Computed values

Task: estimate the PET-OMAD-S (machine-learned potential) result for a Sr2AsI(11-20) slab (R-3m) (4.6 Å thick).
Answer: surface formation energy 0.54 J/m2

Q: What does PBEsol give for an IrNa2O4(0 0 1) slab (C2/m) (5.2 Å thick)?
A: The surface formation energy is 0.38 J/m2.

Task: estimate the vdW-DF-C09 result for a PtCa2O4(1 0 0) slab (Pbam) (5.7 Å thick) (remark: doubtful: it includes the strain energy of another functional's geometry).
Answer: surface formation energy 2.22 J/m2

Q: What does r2SCAN give for a Pt5V4Ti(1 1 0) slab (P4/mmm) (3.8 Å thick)?
A: The surface formation energy is 2.50 J/m2.

Q: What does HSE12s give for the (001) surface of HfPtPd2 (Cmcm) (6.9 Å film) (remark: doubtful: it includes the strain energy of another functional's geometry)?
A: The surface formation energy is 1.65 J/m2.

Task: estimate the PET-OMAD-S (machine-learned potential) result for a Ta2Hf2C3(11-20) slab (R3m) (6.4 Å thick).
Answer: surface formation energy 3.24 J/m2

Q: What does BLYP give for a GaCu2RhSc4(10-10) slab (R-3m) (6.6 Å thick) (remark: doubtful: it includes the strain energy of another functional's geometry)?
A: The surface formation energy is 1.23 J/m2.

Q: What does PBEsol give for a Fe2NdSi2(1 0 1) slab (I4/mmm) (7.3 Å thick)?
A: The surface formation energy is 2.34 J/m2.

Q: What does BEEF-vdW give for a PdV(0 0 1) slab (P4/nmm) (17.8 Å thick)?
A: The surface formation energy is 1.47 J/m2.

Task: estimate the MEAM (force field) result for a CuAg8(0001) slab (P-31m) (6.9 Å thick).
Answer: surface formation energy 0.84 J/m2

Task: estimate the SevenNet-0 (machine-learned potential) result for a CeSr2O4(1 0 0) slab (Pbam) (9.1 Å thick).
Answer: surface formation energy 0.98 J/m2

Task: estimate the r2SCAN result for an ordered AlAs0.4Sb0.6(0 1 0) slab (Cm) (8.4 Å thick).
Answer: surface formation energy 0.67 J/m2

Task: estimate the BEEF-vdW result for a RhPtLaGe2(1 0 0) slab (P4/nmm) (4.3 Å thick) (remark: doubtful: it includes the strain energy of another functional's geometry).
Answer: surface formation energy 1.15 J/m2

Q: What does PBEsol give for a PtCoFe(1 0 0) slab (Imm2) (5.3 Å thick)?
A: The surface formation energy is 2.42 J/m2.

Q: What does PBEsol give for a Ru3V2Ge2(11-20) slab (R3m) (10.4 Å thick)?
A: The surface formation energy is 2.31 J/m2.

Task: estimate the LDA result for an In2Rh3Mg(0 1 0) slab (Cmmm) (13.4 Å thick) (remark: doubtful: it includes the strain energy of another functional's geometry).
Answer: surface formation energy 1.82 J/m2

Q: What does r2SCAN give for a Pd4Te(0 0 1) slab (P-421c) (5.7 Å thick)?
A: The surface formation energy is 1.19 J/m2.

Task: estimate the MACE-MPA-0 (machine-learned potential) result for an AuCuO2(10-10) slab (P63/mmc) (10.3 Å thick).
Answer: surface formation energy 0.29 J/m2

Q: What does PBEsol give for an IrScY(10-10) slab (P-62m) (18.3 Å thick)?
A: The surface formation energy is 1.25 J/m2.

Q: What does MACE-MPA-0 (machine-learned potential) give for an AuBa2P(11-20) slab (R-3m) (4.6 Å thick)?
A: The surface formation energy is 0.47 J/m2.

Q: What does MACE-MPA-0 (machine-learned potential) give for a Ni4CaSi2(0 0 1) slab (P42/mnm) (9.0 Å thick)?
A: The surface formation energy is 1.72 J/m2.

Q: What does r2SCAN give for a Ni2B(0 0 1) slab (Pnma) (12.5 Å thick)?
A: The surface formation energy is 2.33 J/m2.

Task: estimate the HSE06 result for the (010) surface of YScMn2CSi2 (Cm) (5.5 Å film) (remark: doubtful: it includes the strain energy of another functional's geometry).
Answer: surface formation energy 1.60 J/m2

Q: What does rev-vdW-DF2 give for a SnNbY(1 0 0) slab (P4/nmm) (10.4 Å thick) (remark: doubtful: it includes the strain energy of another functional's geometry)?
A: The surface formation energy is 1.55 J/m2.

Q: What does r²SCAN+SOC give for the (010) surface of Sr2Au3Ag (Cm) (9.4 Å film) (remark: doubtful: it includes the strain energy of another functional's geometry)?
A: The surface formation energy is 0.86 J/m2.

Task: estimate the PET-OMAD-S+D3(BJ) (machine-learned potential) result for an IrNaRb2Cl6(11-20) slab (P-3m1) (10.5 Å thick).
Answer: surface formation energy 0.33 J/m2

Task: estimate the PET-OMat-S (machine-learned potential) result for a PbFCl-type NdSeF(1 0 0) slab (8.0 Å thick).
Answer: surface formation energy 0.62 J/m2

Q: What does HSE06 give for a BiIn(0 1 0) slab (Pmmn) (16.9 Å thick) (remark: doubtful: it includes the strain energy of another functional's geometry)?
A: The surface formation energy is 0.33 J/m2.

Task: estimate the HSE06 result for an AuPdSrSi2(1 0 0) slab (I-4m2) (8.7 Å thick) (remark: doubtful: it includes the strain energy of another functional's geometry).
Answer: surface formation energy 1.00 J/m2

Q: What does MACE-MPA-0 (machine-learned potential) give for a Zn2HgTe3(0 1 0) slab (Cc) (19.8 Å thick)?
A: The surface formation energy is 0.13 J/m2.

Task: estimate the PBEsol result for a Sn5Pd2La4(1 1 0) slab (C2/m) (4.3 Å thick).
Answer: surface formation energy 1.14 J/m2

Q: What does PBEsol give for a Sn6Ru4Sc(0 0 1) slab (I-42m) (9.8 Å thick)?
A: The surface formation energy is 1.64 J/m2.